Simulation summary

DFT-HSE06 predicts that the Fe<sub>Al</sub> defect in ordered AlSb<sub>0.125</sub>As<sub>0.875</sub> (F-43m, no. 216) (ordered alloy, 16e, local environment 3As+1Sb, average bond 2.49 Å) has a distance from the Fe atom to its nearest neighbour, As (charge 0) of 2.45 Å, a displacement of the Fe atom from the lattice site (charge 0) of 0.11 Å, a distance from the Fe atom to its nearest neighbour, As (charge -1) of 2.46 Å and a displacement of the Fe atom from the lattice site (charge -1) of 0.11 Å.